Calculated properties

compound & space group & case & method & remark & result \\
\hline
Al$_{5}$P$_{3}$As$_{2}$ & Imm2, #44 & - & PET-OMAD-S+D3(BJ) (machine-learned potential) & without LO-TO splitting & highest-frequency Γ mode without LO–TO splitting 447 cm^-1 \\
Al2Ta & P6/mmm & - & DFT (PBE) & doubtful: it includes the strain energy of another functional's geometry & ΔH$_{f}$ -0.13 eV/atom \\
RuGe & Pm-3m & on the lattice of RuSi & MACE-MPA-0 (machine-learned potential) & - & B$_{0}$ 376 GPa \\
Sn2CSi5 & Cmm2 & -1.5% uniaxial strain along [010] & DFT (PBEsol) & - & cell volume per atom 20.1 Å3/atom \\